{"compound": "reduced-density amorphous InGaZnO4 (ρ = 5.24 g cm⁻³)", "system": "O atom (bonded to 2 In and 1 Ga; 3.24 Å from the defect) at an O vacancy holding one H (charge -1; as H on metal; the missing O was bonded to 1 Ga and 2 Zn; nearest metals Zn at 1.3 Å, Zn at 1.6 Å, Ga at 1.7 Å, In at 3.1 Å and Zn at 3.5 Å)", "method": "r2SCAN", "remark": "such values missed their lab check; a learned potential made the glass; metals trap two of the electrons, and in HSE06 such forms are almost never as stable as charge +1", "¹⁷O NMR quadrupolar coupling parameter C_Q [MHz]": 4.72, "electric-field-gradient (EFG) asymmetry η": 0.28}